* ZnVHf₂ [P4/mmm]: r²SCAN states at the Fermi level per eV per atom of its element (Hf 5d) 0.42, states at the Fermi level per eV per atom of its element (V 3d) 0.35, states at the Fermi level per eV per atom of its element (Zn 3d) 0.008
* brownmillerite-type GaMnCa₂O₅ [Ima2]: r²SCAN+U shear modulus 60.5 GPa, Young's modulus 158 GPa, Poisson ratio 0.31, density 4.29 g/cm³, hydrostatic bulk modulus 136 GPa, universal anisotropy index 0.35
* In₃AgAs₂S₂ [P4̄m2]: r²SCAN+rVV10 shifted to the HSE06 gap calculated onset above band gap 0.03 eV, onset of direct absorption at 10 per μm 2.49 eV, direct absorption at 589 nm 8.8 per μm, efficiency of an ideal solar cell 0.5 μm thick by direct absorption 21.8 %
* Y₂SbO₂ [I4/mmm]: r²SCAN reflectance (450 nm) 14 %, reflectance (550 nm) 37 %, reflectance (633 nm) 64 %, reflectance (650 nm) 65 %
* RbBiS₄C₄N₄ [P2₁2₁2]: r²SCAN + SOC valence spin splitting 17 meV, valence spin splitting coefficient α 0.12 eV Å, conduction spin splitting 190 meV, conduction spin splitting coefficient α 0.77 eV Å
* SmRbGeSe₄ [P2₁2₁2₁]: r²SCAN+rVV10 electron effective mass 1.00 electron masses
* PtEu₂N₂ [I4/mmm]: r²SCAN sizes of spin moments (with spin-orbit coupling, Eu) 6.24 μB, sizes of spin moments (with spin-orbit coupling, Pt) 0.28 μB, sizes of spin moments (with spin-orbit coupling, N) 0.34 μB, net spin moment (with spin-orbit coupling) 11.99 μB per formula unit
* Bi₂Ca₂Ra₂O [I4/mmm]: r²SCAN+rVV10 volume 32.6 Å³ per atom